First-principles data

Calculations on a neutral Ta vacancy (6-fold site) in Ta3Ge2 (P4/mbm) (30-atom cell, Ge-rich) with DFT (r2SCAN) yield a ΔE$_f$ of 0.16 eV.
Calculations on the (001) facet of orthorhombic Ti$_3$W (Cmcm, No. 63) (8.8 Å film) with EAM (force field) yield a surface energy σ of 1.60 J m⁻².
Calculations on $\mathrm{Y_{Sr}}$ in trigonal SrBi$_2$O$_6$ (P-31m, No. 162) (1 in 6) with DFT (r2SCAN) yield an a-axis length of 5.594 Å, a c lattice constant of 5.225 Å, a ⟨d⟩ from the doped site to its 6 NNs of 2.378 Å and a lattice volume change on a per-atom basis of -1.815 %.
With MS-B86bl, we obtain for $\mathrm{V_{Zn}}$[0] (site 2 of 2) in monoclinic ZnMoO$_4$ (C2/m, No. 12) (24-atom cell, from the pure elements) (remark: doubtful: it includes the strain energy of another functional's geometry) a ΔE$_f$ of 4.66 eV.